Within r²SCAN, BAs [F-43m] (under a constant hydrostatic tension of 2 GPa, in shear on (111) along [11-2], other stresses relaxed, stress and strain counted from the hydrostatic state) is found to have a separation of the boron–arsenic neighbours most extended by the load when sheared to 38.5% strain of 2.215 Å, a separation of the boron–arsenic neighbours most extended by the load when sheared to 42% strain of 2.239 Å and a separation of the boron–arsenic neighbours most extended by the load when sheared to 45.5% strain of 2.264 Å.